In-Ga-O in the amorphous phase (In:Ga at. ratio 1:1), O atom (bonded to 3 In and 1 Ga; to 2 In and 1 Ga without the defect; 3.92 Å from the defect) at an O vacancy (charge +2; the missing O was bonded to 2 In and 1 Ga; nearest metals In at 2.1 Å, In at 2.4 Å, Ga at 2.6 Å, Ga at 3.6 Å and In at 3.7 Å) | LAK on r²SCAN geometries (remark: such values missed their lab check; a learned potential made the glass; includes a lasting rearrangement of the glass) | ¹⁷O quadrupole coupling C_Q (eQV_zz/h) -1.62 MHz
low-density amorphous structure of InGaZnO4 at 5.53 grams per cubic centimetre, O atom (bonded to 2 In and 2 Zn at 1.97 to 2.21 Å), quenched structure 3, no defects | r²SCAN (remark: such values missed their lab check; a learned potential made the glass) | ¹⁷O quadrupole coupling C_Q (eQV_zz/h) -1.26 MHz | quadrupolar asymmetry 0.59
amorphous 2:2:1 indium-gallium-zinc oxide, O atom (bonded to 3 In and 1 Ga; 3.63 Å from the defect) at interstitial H (charge -1; as a hydroxyl; nearest metals Zn at 2.5 Å, In at 2.7 Å, In at 2.8 Å, Ga at 2.9 Å and Zn at 2.9 Å) | HSE06 on r²SCAN geometries (remark: such values missed their lab check; a learned potential made the glass; it may ionize in a larger cell; metals trap two of the electrons, and in HSE06 such forms are almost never as stable as charge +1; includes a lasting rearrangement of the glass) | ¹⁷O quadrupole coupling C_Q (eQV_zz/h) -3.04 MHz
amorphous In-Zn oxide (In:Zn = 1:2), O atom (bonded to 3 In and 1 Zn; to 2 In and 2 Zn without the defect; 2.35 Å from the defect) at an O vacancy (charge +2; the missing O was bonded to 4 In; nearest metals In at 2.4 Å, In at 2.4 Å, In at 2.5 Å, In at 2.7 Å and Zn at 3.0 Å) | r²SCAN (remark: such values missed their lab check; a learned potential made the glass; the structure isn't a minimum in HSE06; the sign means little, as η is near 1) | ¹⁷O quadrupole coupling C_Q (eQV_zz/h) 3.41 MHz | quadrupolar asymmetry 0.97